First-principles data

crystal	space group	case	functional	remark	highest zone-center phonon [cm-1]
Rh3In	Pm-3m	-	PET-OMat-S (machine-learned potential)	without LO-TO splitting	207
trigonal ordered Sn0.5Ge0.5	P-3m1, no. 164	-	r²SCAN	without LO-TO splitting	237
EuAgSn3	I4mm	-	PET-OMat-S (machine-learned potential)	without LO-TO splitting	173
rhombohedral W2TaVC4	R-3m, no. 166	-	PBEsol	without LO-TO splitting	705
hexagonal BaZnSi	P63/mmc, no. 194	-	PBEsol	without LO-TO splitting	259
cubic Cr4NiGaS8	F-43m, no. 216	-	r²SCAN	doubtful: the run may have ended in a false, metastable or unconverged electronic or spin state; without LO-TO splitting	479
monoclinic Sn2ZrF8	C2/m, no. 12	(001)-plane biaxial strain: +2.4%	rVV10	without LO-TO splitting	554
tetragonal Hf3Ag	P4/mmm, no. 123	-	r²SCAN	without LO-TO splitting	154
C54 TiSi2	Fddd, no. 70	[100] axis strained uniaxially by -2.4%	HSEsol	without LO-TO splitting	457
hexagonal CuIn	P63/mmc, no. 194	[1-100] axis strained uniaxially by -1.5%	MACE-MPA-0 (machine-learned potential)	without LO-TO splitting	205
W4Cr	I4/m	-	r²SCAN	without LO-TO splitting	284
cubic ordered Zr0.5Ti0.5Zn2	F-43m, no. 216	+2.25% biaxial (001) strain at constant perpendicular cell length	r²SCAN	without LO-TO splitting	269
tetragonal CoNiCd2	P4/mmm, no. 123	-	LDA	without LO-TO splitting	240
rhombohedral Mg2Zn3S4Te	R3m, no. 160	(0001)-plane biaxial strain: -0.75%	HSE06	without LO-TO splitting	403
NaBC	P63/mmc	+3% biaxial strain in the (0001) plane	LDA	without LO-TO splitting	961
orthorhombic MnCo4Cd2In	Pmmm, no. 47	-	r²SCAN	doubtful; without LO-TO splitting	254
Ti2RhAl3	P3m1	-	r²SCAN	without LO-TO splitting	349
orthorhombic Nb2CSi	Pmm2, no. 25	-	HSE06	without LO-TO splitting	620
orthorhombic Ti5Al	Cmmm, no. 65	-	r²SCAN	without LO-TO splitting	300
ZrPb2	Cmcm	-	MACE-MPA-0 (machine-learned potential)	without LO-TO splitting	135
Cd2Be2STe3	P3m1	-	r²SCAN	without LO-TO splitting	507
Hf2GeS4Se2	Cm	-	SevenNet-0+D3(BJ) (machine-learned potential)	without LO-TO splitting	311
orthorhombic Mn3Pb	Cmcm, no. 63	-	PBEsol	without LO-TO splitting	255
tetragonal Ti2NiAu	P4mm, no. 99	-	PET-OMat-S (machine-learned potential)	without LO-TO splitting	275